First-principles data

According to r²SCAN, yttrium silicide (Y$_{5}$Si$_{4}$) (space group #62) has a formation energy of -0.84 eV per atom.

At the r²SCAN+U level, cadmium cobalt plutonium oxide (CdCoPuO$_{6}$) (space group #163) shows a d$_{NN}$(Co–O) of 1.91 Å, a d$_{NN}$(Pu–O) of 2.00 Å and a d$_{NN}$(Cd–O) of 2.29 Å.

At the r²SCAN level, scandium tantalum nitride (Sc$_{5}$TaN$_{6}$) (space group #12) shows a PDOS(E$_{F}$) of scandium 3d orbitals per eV per atom of Sc of 0.26, a PDOS(E$_{F}$) of tantalum 5d orbitals per eV per atom of Ta of 0.55 and a PDOS(E$_{F}$) of nitrogen 2p orbitals per eV per atom of N of 0.069.

According to r²SCAN+rVV10, C$_{14}$H$_{8}$CuN$_{4}$S$_{2}$ (space group #15) has a theoretical E$_{g}$ of 1.21 eV.